According to harmonic transition-state theory on rev-vdW-DF2, bond cleavage in CH3CH2OH* yielding CH3CH2O* and H* on the (111) facet of Rh after preadsorption of 1.9 C5H4Et per nm² (1.57 nm² surface supercell) (remark: this method missed its lab check on clean surfaces' barriers; any barrier to entering the layer is left out) has a log10(reaction probability per collision from the gas) at 300 °C, site blocking by the layer ignored of -2.9. According to harmonic transition-state theory on optB88-vdW//rev-vdW-DF2, the reaction Si2H6* → 2 SiH3* on Ir(111) precovered with 2.5 Me-amd per nm² (1.61 nm² cell, Me-amd: N,N'-dimethylacetamidinate) (remark: the same calculation in rev-vdW-DF2 missed its lab check on clean surfaces' barriers; the path may rise further; any barrier to entering the layer is left out; only an estimate, as no saddle converged) has a log10(reaction probability per collision from the gas) at 300 °C, site blocking by the layer ignored of -4.7. At the harmonic transition-state theory on r2SCAN+rVV10//rev-vdW-DF2 level, the reaction SiH3CH3* → CH3* + SiH3* on Ni-terminated δ-Ni2Si(100) (axes b < a < c) precovered with 2.9 PF3 per nm² (1.05 nm² cell) (remark: the same calculation in rev-vdW-DF2 missed its lab check on clean surfaces' barriers; the barrier may be too high, as the path starts above the reactants' lowest state; the layer rearranges into a higher form than its reference, and a lower one may exist) shows a log10(reaction probability per collision from the gas) at 300 °C, site blocking by the layer ignored of -0.4. At the harmonic transition-state theory on rev-vdW-DF2 level, SiH2Cl2* → SiHCl2* + H* on Si-terminated C54-TiSi2(111) with preadsorbed N(CH3)2 at 3.7 nm⁻² (1.36 nm² surface supercell) (remark: this method missed its lab check on clean surfaces' barriers; the layer rearranges into a higher form than its reference, and a lower one may exist; any barrier to entering the layer is left out) shows a log10(reaction probability per collision from the gas) at 300 °C, site blocking by the layer ignored of -4.1. At the harmonic transition-state theory on optB88-vdW//rev-vdW-DF2 level, the surface reaction MoOCl3_ads → MoCl3_ads + O_ads on Mo(110) with 10.7 × 10¹⁴ cm⁻² of preadsorbed CO (1.12 nm² surface supercell) (remark: the same calculation in rev-vdW-DF2 missed its lab check on clean surfaces' barriers; the saddle has no imaginary mode on a rigid slab; an earlier saddle may be higher; may be too fast, as any rise to the separated fragments isn't counted) shows a log10(reaction probability per collision from the gas) at 300 °C, site blocking by the layer ignored of -3.9. At the harmonic transition-state theory on optB88-vdW//rev-vdW-DF2 level, CO* → C* + O* over Ni–Si-terminated NiSi(111) bearing 8.6 CO per nm² (1.16 nm² surface supercell) (remark: the same calculation in rev-vdW-DF2 missed its lab check on clean surfaces' barriers; the barrier may be far too high, as the path may not begin at the reactant's lowest pose; the surface itself rearranges; the layer rearranges into a higher form than its reference, and a lower one may exist) shows a log10(reaction probability per collision from the gas) at 300 °C, site blocking by the layer ignored of -12.2. According to harmonic transition-state theory on r2SCAN+rVV10//rev-vdW-DF2, the reaction Cu(dmap)2* → Cu(dmap)* + dmap* on Al-terminated θ-CuAl2(001) precovered with 2.7 CH3CH(CH2)CH3 per nm² (1.83 nm² cell, dmap: 1-dimethylamino-2-propoxide) (remark: the same calculation in rev-vdW-DF2 missed its lab check on clean surfaces' barriers; the surface itself rearranges; the layer rearranges into a higher form than its reference, and a lower one may exist; the search may have missed a lower arrangement of the layer; any barrier to entering the layer is left out; may be too fast, as any rise to the separated fragments isn't counted) has a log10(reaction probability per collision from the gas) at 300 °C, site blocking by the layer ignored of 0.0. At the harmonic transition-state theory on r2SCAN+rVV10//rev-vdW-DF2 level, the reaction TiCpCl3* → TiCl3* + (Cp)* on Al-terminated Al3Ti(110) precovered with 2.9 CH3CH(CH2)CH3 per nm² (1.4 nm² surface supercell) (remark: the same calculation in rev-vdW-DF2 missed its lab check on clean surfaces' barriers; the barrier may be too high, as the path starts above the reactants' lowest state; the layer rearranges into a higher form than its reference, and a lower one may exist; the search may have missed a lower arrangement of the layer; may be too fast, as any rise to the separated fragments isn't counted) shows a log10(reaction probability per collision from the gas) at 300 °C, site blocking by the layer ignored of -12.0.